Relaxed structures from a DFT study of Sb on Ru's site at the basal ⟨a⟩ edge dislocation in Ru (P63/mmc)

They can include metastable forms and reference structures, such as a clean host or a free molecule. Learned potentials proposed many of the starting structures, and made any amorphous part.

The defect in the dipole's cell (Ru743Sb), relaxed in PBEsol with the first 500 atoms held:
744
Lattice="41.8698 0 0 0.0729 25.5336 2.3305 0 0 9.3219" pbc="T T T"
Ru 9.901 5.577 0.554
Ru 4.471 1.298 0.74
Ru 15.733 1.311 0.733
Ru 7.262 1.406 0.698
Ru 10.095 1.443 0.69
Ru 12.938 1.419 0.696
Ru 4.173 5.471 0.749
Ru 16.022 5.474 0.738
Ru 7.103 5.578 0.681
Ru 13.245 5.621 0.669
Ru 26.88 0.746 0.822
Ru 29.653 0.678 0.839
Ru 32.44 0.684 0.839
Ru 35.215 0.752 0.82
Ru 24.102 0.865 0.804
Ru 37.989 0.869 0.803
Ru 21.319 1.009 0.784
Ru 40.768 1.008 0.784
Ru 1.676 1.15 0.764
Ru 18.534 1.159 0.763
Ru 29.698 4.915 0.788
Ru 32.416 4.92 0.789
Ru 26.981 4.971 0.786
Ru 35.134 4.976 0.785
Ru 24.264 5.072 0.781
Ru 37.849 5.077 0.781
Ru 21.541 5.201 0.775
Ru 40.57 5.202 0.775
Ru 1.43 5.335 0.768
Ru 18.815 5.339 0.767
Ru 8.628 3.496 1.405
Ru 11.547 3.532 1.365
Ru 0.19 3.17 1.537
Ru 20.036 3.173 1.536
Ru 2.963 3.311 1.514
Ru 17.249 3.324 1.504
Ru 5.788 3.47 1.456
Ru 14.428 3.473 1.461
Ru 36.436 7.144 1.549
Ru 38.963 11.541 1.546
Ru 28.304 2.821 1.577
Ru 31.051 2.791 1.58
Ru 33.801 2.825 1.576
Ru 25.554 2.906 1.566
Ru 36.548 2.911 1.566
Ru 22.799 3.031 1.552
Ru 39.3 3.033 1.553
Ru 39.115 7.257 1.551
Ru 20.35 7.39 1.56
Ru 41.782 7.389 1.557
Ru 2.553 7.53 1.575
Ru 17.712 7.539 1.58
Ru 5.15 7.698 1.622
Ru 15.136 7.723 1.636
Ru 41.578 11.687 1.561
Ru 2.316 11.837 1.58
Ru 17.971 11.848 1.583
Ru 4.92 11.984 1.602
Ru 15.368 11.998 1.605
Ru 7.533 12.089 1.621
Ru 10.146 12.115 1.636
Ru 12.755 12.094 1.623
Ru 41.43 16 1.55
Ru 2.19 16.139 1.56
Ru 4.835 16.262 1.568
Ru 7.493 16.35 1.574
Ru 15.468 16.273 1.569
Ru 10.153 16.38 1.577
Ru 12.812 16.356 1.575
Ru 7.663 7.888 1.708
Ru 12.62 7.874 1.74
Ru 10.159 7.818 1.769
Ru 11.422 5.6 2.842
Ru 8.68 5.588 2.918
Ru 8.665 1.425 3.028
Ru 11.523 1.447 3.008
Ru 14.332 1.374 3.049
Ru 5.598 5.536 3.048
Ru 25.491 0.802 3.143
Ru 36.601 0.806 3.144
Ru 22.711 0.936 3.125
Ru 39.378 0.937 3.123
Ru 0.287 1.079 3.105
Ru 19.927 1.083 3.104
Ru 3.072 1.224 3.084
Ru 17.135 1.235 3.081
Ru 5.876 1.366 3.051
Ru 31.057 4.91 3.119
Ru 33.775 4.941 3.117
Ru 25.622 5.018 3.114
Ru 36.492 5.023 3.114
Ru 22.904 5.135 3.109
Ru 39.209 5.138 3.109
Ru 0.062 5.268 3.103
Ru 20.179 5.269 3.102
Ru 2.804 5.402 3.094
Ru 17.424 5.408 3.087
Ru 14.637 5.551 3.055
Ru 39.031 9.393 3.096
Ru 41.662 9.532 3.106
Ru 2.405 9.682 3.123
Ru 17.877 9.694 3.126
Ru 41.514 13.845 3.095
Ru 2.259 13.991 3.11
Ru 4.883 14.128 3.126
Ru 15.413 14.139 3.127
Ru 7.516 14.218 3.138
Ru 12.781 14.225 3.141
Ru 10.149 14.255 3.145
Ru 41.309 18.143 3.099
Ru 2.106 18.274 3.105
Ru 18.208 18.285 3.106
Ru 4.784 18.389 3.108
Ru 15.529 18.399 3.109
Ru 7.47 18.469 3.11
Ru 10.157 18.503 3.111
Ru 12.845 18.476 3.11
Ru 38.25 22.219 3.148
Ru 41.029 22.362 3.119
Ru 1.918 22.499 3.104
Ru 18.419 22.509 3.104
Ru 4.67 22.621 3.091
Ru 15.664 22.633 3.09
Ru 7.418 22.709 3.08
Ru 10.166 22.745 3.076
Ru 12.916 22.717 3.08
Ru 28.269 0.706 3.165
Ru 31.045 0.668 3.172
Ru 33.83 0.711 3.159
Ru 4.992 9.849 3.151
Ru 15.295 9.866 3.158
Ru 7.577 9.971 3.202
Ru 10.145 9.992 3.228
Ru 12.716 9.982 3.209
Ru 10.095 3.496 3.707
Ru 12.965 3.523 3.729
Ru 4.374 3.387 3.818
Ru 15.847 3.402 3.819
Ru 7.219 3.535 3.766
Ru 6.004 24.78 3.836
Ru 14.339 24.794 3.835
Ru 8.776 24.852 3.818
Ru 11.563 24.857 3.816
Ru 29.679 2.797 3.911
Ru 32.426 2.8 3.909
Ru 26.929 2.857 3.902
Ru 35.174 2.863 3.902
Ru 24.178 2.965 3.89
Ru 37.924 2.969 3.89
Ru 21.42 3.101 3.875
Ru 40.679 3.101 3.876
Ru 1.574 3.241 3.858
Ru 18.645 3.248 3.851
Ru 35.094 7.098 3.878
Ru 37.776 7.198 3.88
Ru 21.679 7.32 3.885
Ru 40.451 7.322 3.884
Ru 1.236 7.458 3.894
Ru 19.028 7.463 3.896
Ru 3.858 7.61 3.922
Ru 16.419 7.627 3.931
Ru 40.271 11.614 3.884
Ru 1.012 11.762 3.901
Ru 3.618 11.914 3.922
Ru 16.671 11.926 3.925
Ru 6.225 12.043 3.942
Ru 14.065 12.057 3.946
Ru 40.121 15.926 3.873
Ru 0.873 16.07 3.886
Ru 3.511 16.205 3.895
Ru 16.792 16.215 3.895
Ru 6.163 16.311 3.901
Ru 14.141 16.321 3.902
Ru 8.823 16.374 3.906
Ru 11.482 16.376 3.906
Ru 39.795 20.197 3.889
Ru 0.649 20.329 3.881
Ru 3.369 20.455 3.876
Ru 16.955 20.466 3.876
Ru 6.086 20.557 3.871
Ru 8.803 20.618 3.868
Ru 11.521 20.618 3.868
Ru 14.239 20.567 3.871
Ru 36.747 24.236 3.919
Ru 39.541 24.381 3.892
Ru 0.451 24.524 3.873
Ru 19.899 24.53 3.872
Ru 3.228 24.663 3.855
Ru 17.116 24.674 3.852
Ru 6.408 7.809 3.983
Ru 13.884 7.835 4.021
Ru 8.841 12.116 3.961
Ru 11.449 12.112 3.962
Ru 8.9 7.882 4.086
Ru 11.399 7.853 4.086
Ru 10.269 5.571 5.209
Ru 13.051 5.58 5.301
Ru 21.319 1.009 5.445
Ru 40.768 1.008 5.445
Ru 1.677 1.151 5.426
Ru 18.533 1.158 5.423
Ru 4.471 1.296 5.399
Ru 15.732 1.314 5.398
Ru 7.263 1.408 5.362
Ru 10.099 1.441 5.35
Ru 12.938 1.415 5.354
Ru 29.699 4.918 5.45
Ru 32.417 4.917 5.449
Ru 26.981 4.971 5.446
Ru 35.133 4.976 5.447
Ru 24.264 5.072 5.442
Ru 37.85 5.078 5.442
Ru 21.542 5.2 5.436
Ru 40.57 5.203 5.437
Ru 1.424 5.335 5.429
Ru 18.805 5.34 5.428
Ru 4.2 5.466 5.408
Ru 16.055 5.485 5.403
Ru 6.974 5.611 5.356
Ru 37.711 9.328 5.423
Ru 40.349 9.462 5.431
Ru 1.101 9.605 5.444
Ru 19.177 9.613 5.447
Ru 40.21 13.77 5.416
Ru 0.951 13.918 5.433
Ru 3.57 14.062 5.449
Ru 39.986 18.074 5.423
Ru 0.77 18.21 5.434
Ru 3.444 18.335 5.437
Ru 16.87 18.346 5.438
Ru 6.126 18.435 5.439
Ru 14.188 18.442 5.44
Ru 8.813 18.493 5.441
Ru 11.502 18.498 5.441
Ru 0.54 22.431 5.442
Ru 19.799 22.439 5.442
Ru 3.295 22.563 5.428
Ru 17.041 22.574 5.428
Ru 6.044 22.671 5.416
Ru 8.793 22.734 5.408
Ru 11.54 22.739 5.406
Ru 14.29 22.681 5.415
Ru 26.879 0.745 5.482
Ru 29.655 0.68 5.501
Ru 32.442 0.682 5.499
Ru 35.215 0.753 5.481
Ru 24.102 0.865 5.465
Ru 37.99 0.869 5.463
Ru 3.703 9.761 5.466
Ru 16.585 9.782 5.469
Ru 6.28 9.925 5.505
Ru 14.003 9.938 5.516
Ru 16.725 14.076 5.45
Ru 6.198 14.183 5.463
Ru 8.833 14.246 5.474
Ru 14.098 14.19 5.466
Ru 11.465 14.251 5.474
Ru 39.644 22.291 5.46
Ru 8.864 9.995 5.552
Ru 11.425 9.997 5.553
Ru 8.654 3.524 6.037
Ru 5.778 3.46 6.131
Ru 11.563 3.492 6.06
Ru 14.411 3.491 6.104
Ru 10.173 24.868 6.145
Ru 28.303 2.821 6.237
Ru 31.052 2.791 6.241
Ru 33.8 2.825 6.238
Ru 25.555 2.905 6.227
Ru 36.549 2.911 6.227
Ru 22.8 3.03 6.213
Ru 39.301 3.033 6.214
Ru 0.189 3.17 6.199
Ru 20.034 3.174 6.195
Ru 2.968 3.313 6.171
Ru 17.253 3.323 6.17
Ru 36.436 7.144 6.209
Ru 39.115 7.258 6.212
Ru 20.35 7.39 6.219
Ru 41.782 7.389 6.219
Ru 2.556 7.528 6.234
Ru 17.717 7.541 6.242
Ru 38.963 11.541 6.207
Ru 41.578 11.687 6.222
Ru 2.316 11.837 6.241
Ru 17.971 11.849 6.244
Ru 41.43 15.999 6.211
Ru 2.19 16.139 6.221
Ru 4.835 16.262 6.229
Ru 7.493 16.349 6.235
Ru 15.468 16.273 6.23
Ru 10.152 16.38 6.238
Ru 12.812 16.356 6.235
Ru 38.414 20.13 6.224
Ru 41.158 20.264 6.215
Ru 2.01 20.394 6.209
Ru 18.316 20.404 6.209
Ru 4.727 20.509 6.204
Ru 15.597 20.52 6.204
Ru 7.445 20.594 6.2
Ru 10.162 20.626 6.198
Ru 12.879 20.6 6.2
Ru 38.146 24.308 6.234
Ru 21.291 24.456 6.213
Ru 40.931 24.453 6.213
Ru 1.84 24.595 6.194
Ru 18.507 24.604 6.193
Ru 4.617 24.726 6.174
Ru 15.727 24.736 6.174
Ru 7.388 24.823 6.159
Ru 12.949 24.831 6.153
Ru 5.148 7.696 6.282
Ru 15.139 7.734 6.302
Ru 4.92 11.984 6.263
Ru 15.369 11.998 6.266
Ru 7.533 12.088 6.28
Ru 10.145 12.115 6.297
Ru 12.755 12.094 6.286
Ru 35.341 24.166 6.268
Ru 10.139 7.82 6.431
Ru 7.669 7.877 6.381
Ru 12.633 7.89 6.387
Ru 8.727 5.606 7.514
Ru 11.46 5.591 7.553
Ru 3.073 1.223 7.745
Ru 17.135 1.237 7.741
Ru 5.872 1.363 7.715
Ru 8.673 1.441 7.674
Ru 11.529 1.432 7.689
Ru 14.325 1.382 7.705
Ru 5.578 5.539 7.727
Ru 14.614 5.551 7.693
Ru 7.418 22.709 7.742
Ru 10.167 22.744 7.737
Ru 12.915 22.716 7.74
Ru 28.265 0.705 7.822
Ru 31.051 0.667 7.833
Ru 33.826 0.711 7.824
Ru 25.493 0.8 7.807
Ru 36.601 0.808 7.803
Ru 22.712 0.935 7.785
Ru 39.378 0.937 7.785
Ru 0.286 1.079 7.766
Ru 19.926 1.083 7.765
Ru 31.057 4.91 7.78
Ru 33.775 4.941 7.779
Ru 25.622 5.018 7.775
Ru 36.492 5.023 7.775
Ru 22.904 5.135 7.77
Ru 39.209 5.138 7.77
Ru 0.06 5.268 7.764
Ru 20.178 5.269 7.763
Ru 2.807 5.401 7.752
Ru 17.427 5.41 7.752
Ru 39.031 9.393 7.757
Ru 41.662 9.532 7.768
Ru 2.405 9.682 7.783
Ru 17.878 9.694 7.788
Ru 4.992 9.846 7.812
Ru 15.296 9.871 7.82
Ru 41.515 13.844 7.756
Ru 2.259 13.991 7.771
Ru 4.883 14.127 7.786
Ru 15.413 14.14 7.789
Ru 7.516 14.219 7.8
Ru 12.781 14.225 7.801
Ru 10.149 14.255 7.806
Ru 41.309 18.143 7.761
Ru 2.105 18.275 7.767
Ru 18.207 18.285 7.767
Ru 4.785 18.389 7.769
Ru 15.53 18.399 7.77
Ru 7.469 18.47 7.771
Ru 10.158 18.503 7.772
Ru 12.845 18.476 7.771
Ru 38.255 22.221 7.804
Ru 41.028 22.362 7.781
Ru 1.919 22.499 7.765
Ru 18.419 22.508 7.765
Ru 4.671 22.622 7.751
Ru 15.664 22.633 7.752
Ru 7.572 9.978 7.861
Ru 10.147 9.992 7.889
Ru 12.711 9.979 7.872
Ru 7.233 3.523 8.403
Ru 10.09 3.501 8.373
Ru 12.978 3.547 8.415
Ru 21.419 3.101 8.536
Ru 40.678 3.101 8.538
Ru 1.576 3.241 8.517
Ru 18.647 3.249 8.515
Ru 4.365 3.387 8.488
Ru 15.836 3.402 8.469
Ru 35.094 7.1 8.539
Ru 37.776 7.197 8.541
Ru 21.679 7.32 8.545
Ru 40.451 7.322 8.545
Ru 40.271 11.614 8.545
Ru 40.12 15.926 8.534
Ru 0.873 16.071 8.547
Ru 39.789 20.197 8.549
Ru 0.649 20.33 8.542
Ru 3.37 20.455 8.537
Ru 16.956 20.466 8.537
Ru 6.086 20.557 8.532
Ru 8.803 20.615 8.529
Ru 11.521 20.622 8.529
Ru 14.238 20.566 8.532
Ru 0.45 24.524 8.534
Ru 19.899 24.531 8.533
Ru 3.229 24.663 8.515
Ru 17.116 24.675 8.513
Ru 6.003 24.781 8.498
Ru 8.778 24.85 8.479
Ru 14.338 24.793 8.495
Ru 11.565 24.858 8.479
Ru 29.678 2.797 8.571
Ru 32.425 2.8 8.572
Ru 26.929 2.857 8.563
Ru 35.175 2.863 8.563
Ru 24.178 2.964 8.551
Ru 37.923 2.969 8.551
Ru 1.237 7.458 8.554
Ru 19.03 7.463 8.559
Ru 3.858 7.607 8.583
Ru 16.42 7.631 8.595
Ru 1.012 11.762 8.562
Ru 3.618 11.912 8.583
Ru 16.671 11.928 8.587
Ru 6.224 12.047 8.604
Ru 8.841 12.112 8.62
Ru 11.449 12.118 8.625
Ru 14.064 12.053 8.607
Ru 3.511 16.204 8.556
Ru 16.792 16.216 8.557
Ru 6.163 16.312 8.562
Ru 14.141 16.32 8.564
Ru 8.823 16.373 8.567
Ru 11.483 16.377 8.567
Ru 36.747 24.234 8.578
Ru 39.541 24.382 8.554
Ru 6.411 7.811 8.66
Ru 13.888 7.837 8.66
Ru 8.905 7.877 8.739
Ru 11.405 7.865 8.753
Ru 37.71 9.328 10.084
Ru 40.349 9.461 10.092
Ru 1.102 9.605 10.105
Ru 19.177 9.613 10.107
Ru 3.701 9.763 10.126
Ru 16.581 9.779 10.133
Ru 40.21 13.77 10.077
Ru 0.951 13.918 10.094
Ru 3.57 14.063 10.11
Ru 16.725 14.075 10.112
Ru 6.198 14.181 10.124
Ru 8.833 14.248 10.134
Ru 11.465 14.249 10.136
Ru 14.098 14.192 10.126
Ru 39.985 18.074 10.086
Ru 0.77 18.21 10.094
Ru 3.444 18.335 10.098
Ru 16.87 18.346 10.099
Ru 6.126 18.434 10.101
Ru 14.188 18.444 10.101
Ru 8.813 18.495 10.102
Ru 11.502 18.497 10.102
Ru 39.642 22.291 10.123
Ru 0.54 22.431 10.102
Ru 19.8 22.439 10.104
Ru 3.295 22.563 10.089
Ru 17.041 22.575 10.089
Ru 6.044 22.671 10.077
Ru 8.793 22.735 10.068
Ru 11.541 22.739 10.069
Ru 14.289 22.68 10.076
Ru 6.283 9.923 10.167
Ru 14.004 9.938 10.177
Ru 8.863 10.001 10.21
Ru 11.424 9.991 10.218
Ru 4.617 24.724 10.837
Ru 15.725 24.739 10.833
Ru 7.392 24.823 10.816
Ru 12.953 24.833 10.817
Ru 10.167 24.869 10.807
Ru 38.411 20.131 10.888
Ru 41.159 20.264 10.876
Ru 2.01 20.394 10.87
Ru 18.316 20.404 10.87
Ru 4.728 20.509 10.865
Ru 15.597 20.52 10.865
Ru 7.445 20.593 10.861
Ru 10.162 20.626 10.859
Ru 12.88 20.6 10.861
Ru 35.346 24.169 10.926
Ru 38.145 24.309 10.896
Ru 21.292 24.456 10.874
Ru 40.932 24.453 10.874
Ru 1.84 24.595 10.855
Ru 18.506 24.604 10.854
Sb 28.511 15.568 1.443
Ru 33.641 15.559 1.442
Ru 31.063 7.027 1.546
Ru 25.69 7.132 1.548
Ru 28.376 7.064 1.545
Ru 33.751 7.064 1.546
Ru 28.437 11.309 1.51
Ru 31.08 11.267 1.51
Ru 33.707 11.315 1.513
Ru 25.797 11.377 1.529
Ru 36.338 11.407 1.528
Ru 23.18 11.527 1.543
Ru 25.885 15.654 1.495
Ru 36.226 15.687 1.5
Ru 23.342 15.837 1.521
Ru 38.818 15.85 1.533
Ru 20.734 16.002 1.547
Ru 23.012 7.251 1.55
Ru 20.573 11.689 1.561
Ru 18.108 16.15 1.561
Ru 29.77 19.98 1.823
Ru 31.067 17.698 2.881
Ru 33.547 17.663 2.92
Ru 28.547 17.802 2.936
Ru 31.066 13.421 3.011
Ru 33.685 13.448 3.03
Ru 25.846 13.523 3.048
Ru 36.299 13.55 3.05
Ru 26.041 17.765 2.99
Ru 36.072 17.836 3.032
Ru 28.341 4.934 3.117
Ru 28.409 9.175 3.081
Ru 31.068 9.155 3.077
Ru 33.729 9.186 3.081
Ru 25.752 9.262 3.086
Ru 36.386 9.271 3.088
Ru 23.107 9.384 3.094
Ru 20.481 9.533 3.107
Ru 28.456 13.37 3.062
Ru 23.242 13.68 3.069
Ru 38.905 13.695 3.075
Ru 20.642 13.845 3.091
Ru 18.032 14.001 3.111
Ru 23.491 17.996 3.074
Ru 38.665 18.003 3.082
Ru 20.865 18.148 3.097
Ru 21.188 22.364 3.124
Ru 26.839 22.03 3.235
Ru 35.442 22.074 3.19
Ru 23.971 22.212 3.151
Ru 32.577 22.017 3.281
Ru 29.7 22.085 3.28
Ru 32.353 15.545 3.747
Ru 29.763 11.268 3.845
Ru 32.387 11.292 3.836
Ru 27.181 15.599 3.829
Ru 29.801 15.567 3.779
Ru 34.938 15.611 3.806
Ru 24.618 15.743 3.841
Ru 37.517 15.771 3.847
Ru 29.72 7.032 3.875
Ru 32.407 7.041 3.875
Ru 27.032 7.087 3.876
Ru 24.351 7.19 3.878
Ru 27.112 11.325 3.856
Ru 35.022 11.353 3.85
Ru 24.491 11.456 3.864
Ru 37.651 11.471 3.867
Ru 21.876 11.61 3.882
Ru 19.271 11.768 3.903
Ru 22.035 15.922 3.869
Ru 19.424 16.077 3.885
Ru 25.163 20.044 3.917
Ru 37.02 20.066 3.909
Ru 22.421 20.199 3.89
Ru 19.677 20.339 3.882
Ru 25.492 24.219 3.923
Ru 22.687 24.379 3.896
Ru 34.235 19.925 3.966
Ru 28.281 24.127 3.97
Ru 31.14 24.109 3.973
Ru 33.959 24.129 3.957
Ru 28.336 19.983 4.101
Ru 31.025 19.978 4.114
Ru 29.814 17.711 5.224
Ru 32.321 17.669 5.192
Ru 29.773 13.424 5.346
Ru 32.377 13.424 5.345
Ru 27.326 17.725 5.254
Ru 34.812 17.724 5.328
Ru 27.078 9.206 5.415
Ru 29.739 9.154 5.41
Ru 32.4 9.161 5.408
Ru 35.058 9.224 5.414
Ru 24.426 9.318 5.421
Ru 21.792 9.457 5.43
Ru 27.149 13.468 5.369
Ru 34.995 13.492 5.371
Ru 24.545 13.605 5.388
Ru 37.603 13.619 5.393
Ru 21.943 13.765 5.411
Ru 19.338 13.924 5.433
Ru 24.79 17.905 5.38
Ru 37.363 17.923 5.391
Ru 22.188 18.073 5.418
Ru 19.539 18.218 5.432
Ru 25.375 22.131 5.503
Ru 36.845 22.145 5.5
Ru 22.576 22.29 5.47
Ru 28.254 22.048 5.614
Ru 34.004 22.003 5.556
Ru 31.145 22.054 5.614
Ru 28.498 15.559 6.085
Ru 31.066 15.552 6.074
Ru 33.641 15.566 6.105
Ru 31.064 7.031 6.206
Ru 25.69 7.135 6.208
Ru 28.375 7.055 6.208
Ru 33.751 7.065 6.207
Ru 23.011 7.251 6.211
Ru 28.439 11.309 6.171
Ru 31.074 11.278 6.166
Ru 33.705 11.319 6.174
Ru 25.803 11.389 6.186
Ru 36.338 11.406 6.189
Ru 23.183 11.532 6.204
Ru 20.573 11.689 6.223
Ru 25.926 15.669 6.151
Ru 36.228 15.684 6.16
Ru 23.336 15.838 6.187
Ru 38.816 15.85 6.193
Ru 20.734 16.002 6.208
Ru 18.11 16.149 6.222
Ru 23.798 20.129 6.234
Ru 21.04 20.268 6.215
Ru 24.085 24.301 6.239
Ru 26.578 19.989 6.278
Ru 35.621 19.997 6.272
Ru 29.706 24.098 6.316
Ru 32.559 24.118 6.292
Ru 26.878 24.172 6.274
Ru 32.549 19.952 6.418
Ru 29.812 19.969 6.46
Ru 28.577 17.678 7.546
Ru 31.067 17.732 7.507
Ru 33.563 17.649 7.601
Ru 31.071 9.149 7.736
Ru 28.409 9.181 7.74
Ru 33.728 9.185 7.742
Ru 25.749 9.254 7.745
Ru 36.386 9.272 7.749
Ru 28.464 13.439 7.683
Ru 31.072 13.419 7.672
Ru 33.685 13.448 7.689
Ru 25.847 13.528 7.705
Ru 36.301 13.549 7.711
Ru 23.246 13.685 7.73
Ru 38.906 13.695 7.736
Ru 26.063 17.804 7.68
Ru 36.075 17.831 7.689
Ru 23.499 17.994 7.73
Ru 38.669 18.001 7.742
Ru 28.34 4.935 7.778
Ru 23.107 9.384 7.755
Ru 20.482 9.533 7.768
Ru 20.642 13.845 7.753
Ru 18.033 14.001 7.772
Ru 20.866 18.147 7.757
Ru 23.978 22.213 7.82
Ru 21.183 22.365 7.783
Ru 26.795 22.071 7.864
Ru 32.598 22.052 7.917
Ru 35.434 22.064 7.862
Ru 29.697 22.014 7.966
Ru 32.352 15.538 8.42
Ru 27.205 15.607 8.4
Ru 29.804 15.574 8.364
Ru 29.719 7.032 8.536
Ru 32.408 7.037 8.536
Ru 27.033 7.086 8.537
Ru 24.349 7.187 8.54
Ru 27.121 11.326 8.495
Ru 29.757 11.27 8.483
Ru 32.388 11.296 8.499
Ru 35.022 11.355 8.512
Ru 24.492 11.457 8.525
Ru 37.652 11.47 8.528
Ru 21.878 11.609 8.543
Ru 34.937 15.61 8.464
Ru 24.636 15.749 8.504
Ru 37.52 15.768 8.51
Ru 22.038 15.922 8.529
Ru 19.426 16.077 8.546
Ru 19.679 20.338 8.543
Ru 19.271 11.768 8.563
Ru 28.008 19.937 8.643
Ru 34.118 19.962 8.639
Ru 25.213 20.065 8.586
Ru 37.046 20.061 8.569
Ru 22.406 20.198 8.551
Ru 28.286 24.122 8.626
Ru 31.13 24.099 8.631
Ru 33.963 24.134 8.622
Ru 25.486 24.23 8.591
Ru 22.686 24.378 8.556
Ru 31.332 19.945 8.773
Ru 29.854 17.915 9.761
Ru 32.313 17.66 9.894
Ru 29.786 13.345 9.99
Ru 27.141 13.409 10.015
Ru 32.377 13.422 10.016
Ru 34.998 13.489 10.031
Ru 24.541 13.592 10.048
Ru 34.811 17.725 9.968
Ru 27.344 17.756 9.955
Ru 24.796 17.897 10.026
Ru 27.078 9.211 10.072
Ru 29.739 9.155 10.068
Ru 32.401 9.159 10.069
Ru 35.058 9.222 10.075
Ru 24.425 9.313 10.08
Ru 21.791 9.456 10.091
Ru 37.602 13.621 10.055
Ru 21.941 13.767 10.073
Ru 19.339 13.924 10.094
Ru 37.363 17.924 10.055
Ru 22.186 18.073 10.078
Ru 19.541 18.218 10.094
Ru 22.573 22.288 10.126
Ru 28.246 21.997 10.236
Ru 33.992 22.017 10.236
Ru 25.388 22.137 10.181
Ru 36.853 22.144 10.154
Ru 31.146 22.049 10.267
Ru 31.082 15.561 10.734
Ru 35.629 19.997 10.915
Ru 23.796 20.125 10.888
Ru 21.042 20.269 10.877
Ru 26.896 24.152 10.943
Ru 24.084 24.299 10.902
Ru 26.599 19.985 10.962
Ru 29.694 24.11 10.951
Ru 32.555 24.102 10.967
Ru 32.555 19.942 11.107
